Calculated properties

## Ti (11-21)[1-100] STGB (hcp), tensile test normal to the boundary, 0 K, zero in-plane strain, 36-site bicrystal, min. width 5.1 Å, GB separation 13 Å, 520 eV cutoff, strain defined on the clean bicrystal length
r²SCAN results
remark: a lower structure of the boundary may exist; the cell's two boundaries interact; not fully relaxed
centre-to-nearest-nucleus radius of the biggest void at 36% elongation: 3.4 Å
largest lateral slip between neighbouring atoms at 36% strain: 1.5 Å